{"formula": "hexagonal O2 Si1", "sg": "P6₂22, hexagonal", "xc": "G₀W₀@r²SCAN, before the exciton", "one-shot GW bandgap before subtracting the exciton binding energy [eV]": 9.49}
{"formula": "C20H18O2N4", "sg": "P-1", "xc": "G₀W₀@r²SCAN, before the exciton", "one-shot GW bandgap before subtracting the exciton binding energy [eV]": 2.12}